Computed values

With GGA-PBE, we obtain for a (111)-oriented cubic barium chloride surface in Fm-3m (8.5 Å thick) a mean distance to the nearest neighbour of 3.167 Å, a distance between the film's outermost nuclei of 6.433 Å and a shortest distance between two atoms of 3.143 Å.

With r2SCAN+rVV10, we obtain for a sheet of SnGeS2Se2 in Pm (2 layers) (remark: doubtful) an electron affinity of 6.00 eV.

Measurements on SiO2 (amorphous) find an electron affinity of 0.9 eV (300 K, approximate). Calculations on the (110) face of orthorhombic tridymite (silica) in C2221 (13.2 Å thick) with PBE+D3(BJ) yield an electron affinity of 5.00 eV.

Calculations on a neutral Mo vacancy in TaMoSSe3 in P3m1 (24-atom cell) with optB88-vdW yield a density of states within about 0.4 eV of the Fermi level of 0.678 states/eV per atom.

As measured, CaF2 (fluorite, Fm-3m) has a formation enthalpy of -1219.6 kJ/mol, or -4.2134 eV/atom (298.15 K). Calculations on CaF2 in Pnma with PBE+D3(BJ) (remark: doubtful: it includes the strain energy of another functional's geometry) yield an energy of formation of -3.96 eV/atom.

Calculations on a (010)-oriented W5Ti surface in Cmmm (6.7 Å thick) with GGA-PBE yield a surface energy of 3.28 J/m2.

As measured, Al (Fm-3m) has a work function of 4.3 eV (approximate). With GGA-PBE, we obtain for a (0001)-oriented dhcp aluminum surface (16.5 Å thick) a work function of 4.09 eV.

With PET-MAD-S 1.6 (machine-learned potential), we obtain for a (110)-oriented zinc-blende copper(I) chloride surface (17.3 Å thick) (remark: doubtful: the cells may differ in a second way, such as a distortion that only some of them made, so their differences needn't come from the stated change) a surface energy of -0.13 J/m2.